Computed values

When the N_C substitutional defect in the Ti3AlC(001)/m-HfO2(001)/Ti3AlC(001) heterostructure (2.1 Å deep in the electrode from interface 1, site with 6 Ti nearest neighbours, areal density 7.5×10¹³ cm⁻²) is calculated with DFT (PBEsol) (remark: one site in one model; not checked against measurements), the formation energy at the electrode's Fermi level (against N2 molecules and graphite) is -2.11 eV.
When V_O in TiN(001)/a-SiO2/TiN(001) with 1.7 additional O/nm² (within the amorphous SiO2 layer, d = 5.8 Å from the electrode's outermost plane, interface 1, 2 Si neighbours, 8.6×10¹³ cm^-2) is calculated with DFT (r2SCAN) (remark: one site in one model; not checked against measurements), the defect formation energy, E_F set by the metal electrode, μ from the total energy of the O2 molecule is 5.73 eV, the gettering energy of this site's O into the electrode on an inner N site, the N moving towards the interface or into it (negative if exothermic) is 3.85 eV, the gettering energy of this site's O at pre-existing N vacancies in the electrode (negative = favorable) is 1.04 eV and the segregation energy of this site's O to the nearer interface (negative = segregation favored) is 1.78 eV.
When H on O's site in a stack of monoclinic HfO2(010) between W(110) electrodes with 5.6 more O per nm² (1.8 Å from the electrode's outer plane at interface 1, at a site bonded to 2 Hf + 2 W, 9.4×10¹³ per cm²) is calculated with DFT (r2SCAN) (remark: one site in one model; includes a wider rearrangement of the stack; not checked against measurements), the defect formation energy at the electrode Fermi level, referenced to H2 and O2 molecules is 4.11 eV.
When interstitial O in a stack with an a-Al2O3 dielectric and W(110) top and bottom electrodes (separation of 2.2 Å from the electrode's top atomic plane facing interface 1, areal concentration 8.8×10¹³ cm⁻²) is calculated with hybrid DFT (HSE06) (remark: one site in one model; includes a wider rearrangement of the stack; not checked against measurements), the defect formation energy, E_F set by the metal electrode, μ from the total energy of the O2 molecule is -4.66 eV.